When C19H20O4 [P1] is calculated with r2SCAN+rVV10, the splitting of the top two valence bands is 0.01 eV.
We ran r²SCAN on MgSc2HfS6 [R3] and found that its splitting of the top two valence bands is 0.01 eV.
When C5H3N3O5 [Pna21] is calculated with r2SCAN+rVV10, the splitting of the top two valence bands is 0.00 eV.
When LaRb2S4Y [P2/m] is calculated with r2SCAN+rVV10, the splitting of the top two valence bands is 0.00 eV.
We ran r2SCAN+rVV10 on BaIn2Se2Te2 [Cccm] and found that its splitting of the top two valence bands is 0.09 eV.
We ran r2SCAN+rVV10 on C24H12Br2F8N6O2 [P-1] and found that its splitting of the top two valence bands is 0.00 eV.
When Br2HgO2Pb2 [C2/m] is calculated with r2SCAN+rVV10, the splitting of the top two valence bands is 0.66 eV.
When C6H6B2O4F2 [P-1] is calculated with r2SCAN+rVV10, the splitting of the top two valence bands is 0.46 eV.